Simulation summary

* wurtzite Zn0.67Mg0.33O(0001) film sandwiched between Si-terminated CoSi2(111) electrodes under short-circuit conditions, 8 cation planes thick, ordered alloy with zigzag chains of the rarer cation, fluorite-type CoSi2 strained to fit the film, single domain, at the interface that the polarization points toward: r2SCAN+rVV10 (remark: not checked against measurements; an electrode reconstructed; an interface reacted) areal density of contacts between zinc in the film and cobalt in the electrode 7.3 per nm², smallest interatomic separation between film-side Zn and electrode-side Co 2.77 Å, average contact length d_avg from zinc in the film to cobalt in the electrode 2.83 Å, areal density of contacts between magnesium in the film and cobalt in the electrode 1.2 per nm², smallest interatomic separation between film-side Mg and electrode-side Co 2.81 Å, average contact length d_avg from magnesium in the film to cobalt in the electrode 2.81 Å